First-principles data

orthorhombic As3 B3 Ga1 Sb1 (space group Ima2) was studied in PBE (remark: doubtful: the gap is so narrow that the bands may be inverted), where its orientationally averaged effective hole mass (harmonic average) equals 0.192 m0.